DFT results

Task: estimate the r2SCAN+rVV10 result for the point defect V$_{\mathrm{Rb}}$ (q = 0) in Cl$_6$HgMnRb$_2$ in R$\bar{3}$ (periodic cell with 30 atoms) (remark: not the ground state).
Answer: calculated largest gap near E$_F$ 0.647 eV and calculated HOMO-LUMO energy gap ΔE$_{HL}$ 0.000 eV